bare Ir(111) surface, surface Ir atom (bonded to 9 Ir, and to Cl and Mo of the adsorbate; 0.1 Å above the adsorbate-free surface's top heavy atom) beside intact adsorbed MoO2Cl2, θ = 0.98 nm⁻² by r²SCAN on r²SCAN+rVV10 geometries (remark: partly dissociated, with a bond stretched by over 18%; at best metastable, as a reacted form is lower) → ground-state partial charge on Ir from Bader analysis 0.01 e, final-state Bader charge of Ir, including the core-hole charge -0.14 e